[r2SCAN+D3(BJ)] orthorhombic magnesium silicon nitride, gold incorporated on the silicon sublattice, x_Au = 25% (remark: doubtful: the moment doesn't fit the electron count, so bands are partly filled on this k-mesh): net μ_spin per cell = 0.504 Bohr magnetons, maximum atom-resolved spin moment = 0.116 Bohr magnetons
[PET-OMAD-S+D3(BJ) (machine-learned potential)] orthorhombic MgCdZnTe₃(010) surface [No. 44], 4.5 Å thick: surface energy = 0.47 J/m^2
[HSE06] orthorhombic Hf₄IrZn₃ [No. 47], neutral zinc on the hafnium site (next to 8 Zn), simulation box of 32 atoms: electronic density of states near the Fermi level (within about 0.4 eV) = 0.368 states/eV per atom
[r2SCAN+D3(BJ)] hexagonal Nb₄AgSnC₂(112̄0) surface [No. 187], 6.3 Å thick: work function Φ = 3.71 eV
[MS-PBEl] orthorhombic Fe₅Zn(010) surface [No. 65], 5.9 Å thick: electronic density of states near the Fermi level (within about 0.2 eV) = 0.908 states/eV per atom, spin polarization near EF = -63.44 %, maximum atom-resolved spin moment = 2.830 Bohr magnetons
[HSE06] rhombohedral Sc₂Au₄ZnGa(112̄0) surface [No. 166], 6.9 Å thick (remark: doubtful: it includes the strain energy of another functional's geometry): surface energy = 1.06 J/m^2
[HSE06] orthorhombic PtZn₃ [No. 59], palladium incorporated on the platinum sublattice, 1-in-8 replacement: electronic density of states near the Fermi level (within about 0.4 eV) = 0.228 states/eV per atom
[LDA] hexagonal NbW₃S₄Se₄ [No. 187], neutral vacant selenium site (site 1 of 2), simulation box of 36 atoms: electronic density of states near the Fermi level (within about 0.4 eV) = 0.249 states/eV per atom